{"compound": "Ba1 O5 Ti2", "space_group": "Pnma", "system": "N incorporated on the O sublattice, Wyckoff position 4c at (0.33, 0.25, 0.07)", "method": "r2SCAN with HSE06 band edges", "remark": "further charges may be stable", "transition level above valence band (+3/+1) [eV]": 1.61, "transition level below conduction band (+3/+1) [eV]": 2.93, "transition level above valence band (+1/0) [eV]": 1.81, "transition level below conduction band (+1/0) [eV]": 2.72, "transition level above valence band (0/-1) [eV]": 1.99, "transition level below conduction band (0/-1) [eV]": 2.54}